Simulation summary

Within MACE-MPA-0 (machine-learned potential), the α-cesium fluorosulfite (010) surface (9.5 Å film) is found to have a surface energy of 0.2 J/m2.
the simple cubic germanium (001) surface (8.1 Å film) was studied in r²SCAN, where its surface energy equals 0.5 J/m2. Experimentally, Ge (Fd-3m) has a surface energy of 1.06 J/m² ({111} implied).
Within PBEsol, the rhombohedral Cd2AsI (11-20) surface (R3m, No. 160) (9.0 Å film) is found to have a surface energy of 0.2 J/m2.
the hexagonal tantalum disilicide (0001) surface (8.8 Å film) was studied in SevenNet-0 (machine-learned potential), where its surface energy equals 1.5 J/m2.
Within LDA, the tetragonal zirconium trialuminide (100) surface (10.0 Å film) (remark: doubtful: it includes the strain energy of another functional's geometry) is found to have a surface energy of 2.0 J/m2.
Within PW91, the (11-20) surface of Cd2HgS2Te (P3m1) (8.6 Å film) (remark: doubtful: it includes the strain energy of another functional's geometry) is found to have a surface energy of 0.2 J/m2.
the aluminum (110) surface (9.9 Å film) was studied in PET-MAD-S 1.6 (machine-learned potential), where its surface energy equals 1.1 J/m2. When Al (Fm-3m) is measured, the mean surface energy is 1.1 J/m² (300 K, approximate).
the rhombohedral ZrTiN2 (11-20) surface (R-3m, No. 166) (4.7 Å film) was studied in PET-OMAD-S (machine-learned potential), where its surface energy equals 2.9 J/m2.
the monoclinic Ni2GeSi (010) surface (P2_1/m, No. 11) (5.1 Å film) was studied in SevenNet-l3i5 (machine-learned potential), where its surface energy equals 1.3 J/m2.
Within LAK, the 2H-aluminum phosphide (10-10) surface (16.8 Å film) (remark: doubtful: it includes the strain energy of another functional's geometry) is found to have a surface energy of 1.0 J/m2.
The (11-20) surface of RbO3Br (R3m) (6.1 Å film) was studied in PBEsol, where its surface energy equals 0.2 J/m2.
the orthorhombic SnPbGe2 (100) surface (Pmn2_1, No. 31) (6.6 Å film) was studied in LDA (remark: doubtful: it includes the strain energy of another functional's geometry), where its surface energy equals 0.8 J/m2.